Simulation summary

## bare amorphous Al2O3, etch step *AlBr2 + HBr(g) → *AlBr2-Br + H (on 1 Br) (HBr splitting its H-Br bond; once the site has reacted with 2 HBr), at a site with one Al that starts bonded to O at 1.70, O at 1.78, O at 1.83 and Br at 2.29 Å, 1.11 nm² cell
HSE06-D3(BJ)//r2SCAN+rVV10 results
remark: one patch of a glass that a learned potential made; the product is barely a minimum; the reference surface relaxed to a lower form; the site starts with other ligands than the equation's
calculated HOMO–LUMO gap of the thin slab with the reaction products adsorbed, including surface states: 4.26 eV

## clean Pd(111), Cl atom (bonded to Hf) of intact adsorbed HfCl4, θ = 0.95 nm⁻²
PBEsol ΔSCF on r2SCAN+rVV10 geometries results
remark: its lab check passed, but had no case like this; a charge-transfer final state, so the main line may lie higher
Cl 2p3/2 binding energy (referenced to the Fermi level, calibrated to one measured line): 197.83 eV